DFT results

We ran GLLB-SC on NaCd2InTe4 [I-42m] and found that its calculated GLLB-SC band gap is 1.85 eV. We ran GLLB-SC on Li2SiS3 [No. 36] and found that its calculated GLLB-SC band gap is 5.29 eV.